DFT results

Zn at the Σ5 (210)[001] symmetric tilt grain boundary in fcc Ir, one solute atom per 0.83 nm² by DFT-PBEsol (remark: the same calculation in r2SCAN missed its lab check) -> segregation energy at the most stable site, relative to a substitutional site in bulk Ir (negative = favorable segregation) -0.44 eV